Simulation summary

1. amorphous In-Ga oxide (In:Ga = 1:2), Ga atom (neighbours O at 1.85, 1.85, 1.87 and 1.90 Å; nearest metal In at 2.97 Å; 3.08 Å from the defect) at an O vacancy holding one H (charge 0; as H on metal; the missing O was bonded to 3 Ga; nearest metals Ga at 1.6 Å, Ga at 2.2 Å, Ga at 2.6 Å, Ga at 2.8 Å and Ga at 3.1 Å): r²SCAN (remark: not checked against measurements; a learned potential made the glass; this method's Ga and In couplings were 30 to 70% too small in two measured radicals; the isotropic part lacks core polarization; this form is never the stable one in HSE06) ⁶⁹Ga isotropic HFC constant 19.0 MHz, smallest-magnitude ⁶⁹Ga A-tensor principal value 17.8 MHz, intermediate-magnitude principal value of the ⁶⁹Ga hyperfine tensor 18.1 MHz, principal ⁶⁹Ga hyperfine coupling constant of largest magnitude 21.1 MHz
2. amorphous gallium-zinc oxide (2:1 Ga:Zn), Ga atom (neighbours O at 1.81, 1.83, 1.90 and 1.99 Å; nearest metal Zn at 2.73 Å; 4.68 Å from the defect) at an O vacancy (charge +1; the missing O was bonded to 2 Ga and 1 Zn; nearest metals Ga at 1.8 Å, Zn at 1.9 Å, Ga at 2.2 Å, Ga at 2.7 Å and Zn at 3.3 Å): HSE06 on r2SCAN geometries (remark: not checked against measurements; a learned potential made the glass; this method's Ga and In couplings were 30 to 70% too small in two measured radicals; the isotropic part lacks core polarization; this form is never the stable one in HSE06) ⁶⁹Ga isotropic HFC constant 50.0 MHz, smallest-magnitude ⁶⁹Ga A-tensor principal value 47.9 MHz, intermediate-magnitude principal value of the ⁶⁹Ga hyperfine tensor 48.1 MHz, principal ⁶⁹Ga hyperfine coupling constant of largest magnitude 54.0 MHz
3. a-InGaZnO (In:Ga:Zn = 1:4:1), Ga atom (neighbours O at 1.85, 1.86, 1.92 and 2.00 Å; nearest metal In at 3.15 Å; 2.06 Å from the defect) at an O vacancy (charge +1; the missing O was bonded to 3 Ga; nearest metals Ga at 1.8 Å, Ga at 2.1 Å, Ga at 3.0 Å, Zn at 3.1 Å and Ga at 3.5 Å): r²SCAN (remark: not checked against measurements; a learned potential made the glass; this method's Ga and In couplings were 30 to 70% too small in two measured radicals; the isotropic part lacks core polarization; this form is never the stable one in HSE06) ⁶⁹Ga isotropic HFC constant 231 MHz, smallest-magnitude ⁶⁹Ga A-tensor principal value 220 MHz, intermediate-magnitude principal value of the ⁶⁹Ga hyperfine tensor 223 MHz, principal ⁶⁹Ga hyperfine coupling constant of largest magnitude 251 MHz
4. amorphous InGaZnO4 of low density (5.53 g/cm³), Ga atom (neighbours O at 1.81, 1.84, 1.87 and 1.90 Å; nearest metal Zn at 3.18 Å; 4.14 Å from the defect) at an O vacancy holding one H (charge 0; as H on metal; the missing O was bonded to 4 In; nearest metals In at 2.2 Å, In at 2.3 Å, In at 2.6 Å, In at 2.7 Å and Ga at 3.6 Å): HSE06 on r2SCAN geometries (remark: not checked against measurements; a learned potential made the glass; this method's Ga and In couplings were 30 to 70% too small in two measured radicals; the isotropic part lacks core polarization; this form is never the stable one in HSE06) ⁶⁹Ga isotropic HFC constant 75.8 MHz, smallest-magnitude ⁶⁹Ga A-tensor principal value 72.0 MHz, intermediate-magnitude principal value of the ⁶⁹Ga hyperfine tensor 72.3 MHz, principal ⁶⁹Ga hyperfine coupling constant of largest magnitude 83.2 MHz